Calculations on cubic TbH3 with DFT (r2SCAN) yield a ρ of 7.77 g/cm3, an energy relative to competing phases of 78 meV/atom and a density of states at the Fermi level of 0.06 per eV per atom. In the lab, TbH3 (hexagonal, P-3c1) shows a density of 6.81 g/cm³.
Calculations on K5Ag6TbCu2F32 (space group #3) with hybrid DFT (HSE06) yield a ρ of 3.75 g/cm3 and an energy relative to competing phases of 21 meV/atom.
Calculations on CuPdTe3 (space group #166) (treated as non-magnetic) with r2SCAN+rVV10 yield a ρ of 7.33 g/cm3, a cohesion energy of 3.44 eV atom⁻¹ and a density of states at the Fermi level of 0.639 per eV per atom.
Calculations on SrWBS5 (space group P1) with DFT (r2SCAN) yield a ρ of 4.15 g/cm3, an energy relative to competing phases of 81 meV/atom and a cohesion energy of 4.90 eV atom⁻¹.